Simulation summary

- InGaSb2 [P3m1], (11-20) surface, 11.1 Å film: LDA IP 4.73 eV
- Li3Al2GaO6 [P31m], (10-10) surface, 4.6 Å film: PBE IP 6.01 eV
- ZrSnS4 [C2/m], sheet, 1 layer: LDA IP 6.65 eV
- wurtzite CdTe, (10-10) slab, 12.1 Å thick layer: LDA IP 5.50 eV; vs experiment: CdTe (F-43m): ionisation energy 5.72 eV
- ScInN2 [C2/m], (010) surface, 6.5 Å film: r2SCAN IP 4.45 eV
- InS [C2/m], sheet, 3 layers: HSE06@PBE IP 6.24 eV
- β-PtI$_{2}$ [P2$_{1}$/c, no. 14], (010) slab, 8.5 Å thick layer: PBE IP 5.47 eV
- C [R-3m], sheet, 5 layers: rev-vdW-DF2 IP 4.48 eV; vs experiment: C (graphene, P6/mmm): ionisation energy 4.6 eV (monolayer)